DFT results

formula & system & method & remark & result \\
\hline
IrAl/Al$_{0.67}$Sc$_{0.33}$N/IrAl stack in short circuit ((0001)-oriented wurtzite film, Ir-terminated (001) electrodes) & 8 cation planes thick, ordered alloy with zigzag chains of the rarer cation, CsCl-type IrAl strained to fit the film, abrupt single-domain model, polarized from bottom to top, with one N moved from the film's outermost layer into the electrode at the top interface, one per 83 Å², neutral cell & RPBE on r2SCAN+rVV10 geometries & not checked against measurements; the electrode is strained by up to 5.7% & energy to remove that N from the film and insert it into the electrode 2.76 eV \\
Y_W in a-W$_{64}$B$_{20}$N$_{16}$ & sample mean, one value per site & r²SCAN & not checked against measurements; a learned potential made the glass; only 2 sites gave a value; sites were chosen for an easy hop of the host's atom & E$_b$(solute–V_W), neighbouring pair, positive for attraction 0.94 eV \\